Calculated properties

At the RPBE//r²SCAN+rVV10 level, the reaction TiCl4 → TiCl3* + Cl* (dissociative adsorption) on bare Mo(110) surface (1.12 nm² surface cell) (remark: not checked against measurements) shows an adsorption energy before reaction (negative if bound) of -1.68 eV and a reaction energy (from the separated reactants to the product, at the best site found) of -1.69 eV. At the r²SCAN+rVV10 level, polar orthorhombic (Pca21) Hf₀.₅Zr₀.₅O₂ with Y on 12.5% of the cation sites and W on 6.25% of the cation sites (fully relaxed, single Hf₁₃Zr₁₃Y₄W₂O₆₄ SQS) shows an effective coordination number of Y of 6.7, a mean bond length of Y of 2.264 Å, an effective coordination number of Hf of 6.6, a mean bond length of Hf of 2.130 Å, an effective coordination number of Zr of 6.6 and a mean bond length of Zr of 2.141 Å. According to r2SCAN, an O atom (bonded to 3 Ga; 3.58 Å from the defect) at an O vacancy (charge 0; the missing O was bonded to 4 Ga; nearest metals Ga at 1.8 Å, Ga at 2.1 Å, Ga at 2.3 Å, Ga at 2.3 Å and Ga at 3.2 Å) in a-InGaO (In:Ga = 1:2) (remark: such values missed their lab check; a learned potential made the glass) has a quadrupole coupling C_Q of ¹⁷O of 6.08 MHz and a field-gradient asymmetry η of 0.31. According to LC-ωPBE-D3(BJ)/SMD//B3LYP-D4, the breaking of the Si-N bond of the SiN_x model cluster Si(NH₂)(OH)₂-NH₂ by the HF/H₃O⁺ pair in water (reactants plus 3 explicit H2O, preformed etchant complex conc. 1 M, associative mechanism) (remark: this method missed its lab check; the change with temperature is unreliable; ωB97M-V's Si-N barriers are far below those from measured etch rates) has a log10 of the Eyring rate per bond in s⁻¹ (80 °C, 1 mol/L of preassociated etchant) of 5.1. According to detailed balance with unit sticking on rev-vdW-DF2, adsorbed Rh(CH₂CHCH₂)₃ on the Si-terminated (011) surface of MnP-type RhSi (axis convention b < a < c) (remark: this method missed its lab check on binding energies) has a log10 of the desorption rate constant in s⁻¹ (200 °C) of 4.7, a log10 of the desorption rate constant in s⁻¹ (300 °C) of 7.0 and a log10 of the desorption rate constant in s⁻¹ (400 °C) of 8.6. At the rev-vdW-DF2//r²SCAN+rVV10 level, the reaction MoF6 → MoF5* + F* at a full inhibitor layer of butanethiol (bound by BuSH → C4H9* + S* + ½ H2; 2.7 per nm²), less one molecule per cell, on pristine W(110) (1.48 nm² supercell) (remark: not checked against measurements) shows a reaction energy (from the separated reactants to the adsorbed products) of -3.60 eV. At the PBEsol ΔSCF on r²SCAN geometries level, Sb at a substitutional site complexed with In at a substitutional site in Si (charge 0, atom: In with 3 Si at 2.50 Å and 1 Sb at 2.74 Å, part of the defect) (remark: such values missed their lab check, which had only other elements; one k-point can split like atoms by about 0.3 eV) shows a core-level In 3d binding-energy shift (relative to In on Si's site at charge -1) of 0.54 eV. At the PBEsol on rescaled r²SCAN geometries level, a freestanding 0.19 nm (100) film of Rh (space group Fm-3m) (1 ML, T = 300 K, I ∥ [001]) (remark: not checked against measurements) shows a ballistic conductance per width (Fermi level shifted by -0.2 eV) of 7.94 G₀/nm, a ballistic conductance per width (Fermi level shifted by -0.1 eV) of 7.53 G₀/nm, a ballistic conductance per width (Fermi level shifted by +0.1 eV) of 7.09 G₀/nm and a ballistic conductance per width (Fermi level shifted by +0.2 eV) of 6.78 G₀/nm. At the r2SCAN level, a Se-on-O substitution in baddeleyite-type HfO₂ (at the O site with 4 Hf neighbors (average distance 2.20 Å), spin moment 0 μB in the +6 charge state and 1 μB in the +5 charge state, with the +6 charge state in a metastable structure) (remark: it has rearranged away from the named sites; one charge is never the lowest (negative U); an unsure charge correction; one vibration describes it poorly; one charge would lose its carrier to a band; the host also self-traps holes; such barriers missed their lab check, and real ones can be far lower) shows a classical capture barrier from the configuration-coordinate curves (hole capture at charge +5) of 0.86 eV. According to ωB97M-V//ωB97X-D3(BJ), gaseous ZrOBr (name: bromooxozirconium) (remark: spin-contaminated) has a change in the anion's energy on relaxing from the neutral's geometry of -0.06 eV. According to rev-vdW-DF2 on r²SCAN+rVV10 geometries, one Cd atom on free-standing pristine monolayer h-BN (remark: not checked against measurements) has a barrier to pass through the sheet from where it lands of 10.48 eV. According to PBEsol (partly with r²SCAN force constants) + T-matrix and Boltzmann transport, W on C's site in 3C-SiC (space group F-43m) (charge +2, W relaxed off the site, no free-carrier scattering, 1e20 defects/cm³) (remark: the same calculation in r2SCAN missed its lab check on dopants that give free carriers; the defect's scattering is probably a little low; may not be converged in the phonon mesh; from a small supercell, whose images affect the defect strongly) has a reduction of the lattice thermal conductivity at 300 K of 75 % and an added thermal resistivity at 300 K of 6.3 m K/kW. According to r2SCAN, an O atom (bonded to 3 Ga at 1.85 to 2.17 Å) in Ga₂O₃ in the amorphous phase (sample 4, generated by quenching, no defect introduced) (remark: such values missed their lab check; a learned potential made the glass) has a quadrupole coupling C_Q of ¹⁷O of 5.67 MHz and a field-gradient asymmetry η of 0.67. At the transition-state theory on optB88-vdW//r²SCAN+rVV10 level, (cyclopentadienyl)tris(dimethylamido)hafnium adsorbed on a full inhibitor layer of 1,3-dimethylimidazol-2-ylidene (bound by IMe → C5H7N2* + ½ H2; 3.4 per nm²), less one molecule per cell, on pristine Cu(111) (10 Pa gas pressure, 1.48 nm² cell) (remark: not checked against measurements; with estimated vibrations) shows a log10 of the equilibrium fractional coverage by the intact molecule, ignoring reactions (250 °C) of -5.3. At the r²SCAN on r²SCAN+rVV10 geometries level, the reaction Al-O + H2O → Al-OH + H-O of one molecule with one Al-O bond in Al₂O₃ glass (one scissile bond of 1.83 Å chosen for a low-energy transition state and product, 5 O around the attacked Al, 3 Al around the leaving O at 118° and 148° to the scissile bond) (remark: the same calculation in r2SCAN+rVV10 missed its lab check on reaction energies; a learned potential made the glass; other bonds change too; the search is unsure in glasses with a metal; includes a lasting rearrangement of the glass) shows a reaction energy (from the free gas and the empty glass, negative if favourable) of -0.72 eV. At the HSE06 on r²SCAN+rVV10 geometries level, an SnS-type monolayer of GeSe (at +4% biaxial strain, relaxed from a polar start) (remark: not checked against measurements) shows a valence band maximum relative to the vacuum above (at Γ) of -5.498 eV and a conduction band minimum relative to the vacuum above (at 0.76 of the way from Γ to X) of -3.298 eV. At the r²SCAN-D4//ωB97X-D3(BJ) level, the reactant complex of the gas-phase ligand exchange Ti(N(CH3)2)4 + AlCl3 → Ti(N(CH3)2)3Cl + Al(N(CH3)2)Cl2 (total electron spin 0) (remark: not checked against measurements) shows an enthalpy at 298 K relative to the separated reactants of -181.5 kJ/mol. At the HSE06-D3(BJ)//r²SCAN+rVV10 level, the reaction SiH3CH3(g) → SiH2CH3* + H* (dissociative adsorption) at the two atoms of one dimer (bare Ge and bare Ge) on otherwise H-covered Ge(001)-2×1 (2.56 nm² cell) (remark: r2SCAN+rVV10 missed its lab check on barriers) shows an activation barrier (from the adsorbed state) of 0.71 eV, a transition-state energy (relative to the separated reactants) of 0.10 eV, a reverse barrier of 1.96 eV and an overall barrier (largest rise from any state to a later one) of 0.71 eV. According to r2SCAN, Fe replacing Ir at the coherent twin interface with (111) twin plane in Ir (space group Fm-3m) (remark: not checked against measurements) has a segregation energy (on the site nearest the fault plane, negative if bound) of -0.142 eV. According to rev-vdW-DF2, the reaction PH3* → PH2* + H* on Al/Ir-terminated IrAl(110) has a P-H distance in the transition state (breaking bond) of 1.50 Å, a magnitude of the transition state's imaginary frequency (rigid slab) of 147 cm-1, a net Bader charge on the adsorbate in the transition state of 0.16 e and a zero-point correction to the forward barrier of -0.06 eV. At the rev-vdW-DF2 on r²SCAN+rVV10 geometries level, one Ne atom in amorphous SiOCN network in which 11% of the atoms are hydrogen (simulation cell Si₄₀O₄₀N₁₈C₁₀H₁₄) (guest in the most stable position of one cell, its centre 2.57 Å from the nearest atom of the empty glass, nearest guest–host pair Ne–H at 2.57 Å) (remark: not checked against measurements; the glass is a bond-switching model) shows a solution energy (from the free gas, negative if bound) of -0.11 eV. At the PBE0-D3(BJ)//ωB97X-D3(BJ) level, the gas-phase dissociative electron attachment e⁻ + Me2NNH2 → (CH3)2NNH⁻ + H (parent molecule: 1,1-dimethylhydrazine) (remark: not checked against measurements) shows a thermochemical threshold energy at 0 K of 3.42 eV. At the PBEsol on rescaled r²SCAN geometries level, the Si_Al-H_i pair in Al (space group Fm-3m) (pair at 1.91 Å in a cell of 108 lattice sites, no bridging host atoms, 3 Al in the first shell of H) (remark: not checked against measurements; takes r2SCAN's k-mesh correction, which is too large for this functional) shows a binding energy (positive if they attract) of -0.055 eV. At the LAK on r²SCAN geometries level, a Zn atom (neighbours O at 1.89, 1.93, 2.01 and 2.05 Å; nearest metal In at 3.08 Å; 4.38 Å from the defect) at an O vacancy (charge +1; the missing O was bonded to 1 Ga and 3 Zn; nearest metals Ga at 1.7 Å, Zn at 2.1 Å, Zn at 2.4 Å, Zn at 2.7 Å and Zn at 3.3 Å) in amorphous mixed oxide of indium, gallium and zinc in the atomic proportions 1:3:6 (remark: a learned potential made the glass; this form is never the stable one in HSE06) shows a net s spin on the atom (in its PAW sphere) of 0.005 electrons, a net p spin on the atom (in its PAW sphere) of 0.004 electrons and a net d spin on the atom (in its PAW sphere) of 0.001 electrons.